First-principles data

## AlIn₆As₇ (R3)
r2SCAN results
optical dielectric constant calculated with r2SCAN: 11.77

## CuAcAs₂(114) slab (I4/mmm)
r2SCAN+rVV10 results
work function: 3.71 eV

## HgCu₇TeI₇ (R3m)
r2SCAN results
formation enthalpy: -0.17 eV/atom

## BeSi₃₄B₂C₃₆ (Cm)
DD-r2SCANH results
computed bandgap: 3.10 eV

## TaFeLaCaO₆ (Pc)
r2SCAN+U results
computed bandgap: 2.51 eV

## Hf2ZrOs3Ir3Al3 (P3m1), (10-14) surface
r2SCAN results
remark: may be polar
specific surface energy: 2.60 J/m²

## AgThPO (R-3m)
r2SCAN results
formation enthalpy: -1.99 eV/atom

## Ir₄Y₅Ge₁₀(110) slab (P4/mbm), different surface termination
r2SCAN results
specific surface energy: 1.38 J/m²